Formula; Symmetry; Case; Theory; Remark; Substitution energy E_sub [eV]
rhombohedral bismuth(III) selenide; -; substitutional aluminum on the bismuth site, 1 in 14; r2SCAN+rVV10; -; -0.9
YZr4N4; I4/m; O substituting for N, 1 in 16; DFT (PBEsol); -; -1.5
A15 V3Pt; Pm-3n; Ta substituting for V, 1 in 24; r2SCAN meta-GGA; -; 0.2
Sn3GeSi10; Cm; Ga substituting for Si (site 9 of 10), 1 in 50; HSE06 hybrid DFT; -; -0.1
NiAs-type scandium monotelluride; P6_3/mmc; Sb_Sc defect, 1 in 18; DFT (PBEsol); doubtful; 3.6
beta′-Mg9Si5; -; Ir_Si defect (site 1 of 3), 1 in 10; PET-OMat-S (machine-learned potential); -; -0.3
Ta3Nb4; I4/mmm; Mo substituting for Ta (site 1 of 2), 1 in 15; DFT (PBEsol); -; -0.3
Ga4Se3S; Pmc2_1; P_Se defect (site 3 of 3), 1 in 12; r2SCAN+D3(BJ); -; 1.7
cubic titanium(IV) sulfide; -; Ir_Ti defect, 1 in 16; vdW-DF2; doubtful: it includes the strain energy of another functional's geometry; 3.6
nickel(II) selenate; Cmcm; Nb_Se defect, 1 in 6; DFT (PBEsol); -; -6.1
Mg3Nb6O11; P-3m1; Be_Mg defect (4-fold site), 1 in 9; BEEF-vdW; doubtful: it includes the strain energy of another functional's geometry; 1.4
β-distrontium silicate; P2_1/c; Ag_Sr defect (8-fold site), 1 in 8; HSE06 hybrid DFT; doubtful: it includes the strain energy of another functional's geometry; 7.7
rhombohedral barium titanium oxide; -; Na_Ti defect, 1 in 7; HSE06 hybrid DFT; doubtful: it includes the strain energy of another functional's geometry; 12.0
Mg9LaSc2; C2/m; Ti substituting for Sc, 1 in 6; r2SCAN meta-GGA; -; 0.8
Sc2FeCo3; R-3m; Ni_Fe defect, 1 in 4; HSE06 hybrid DFT; doubtful: it includes the strain energy of another functional's geometry; -0.2
AuInSn; Cm; Pb substituting for In (site 2 of 4), 1 in 12; DFT-LDA; doubtful: it includes the strain energy of another functional's geometry; 0.5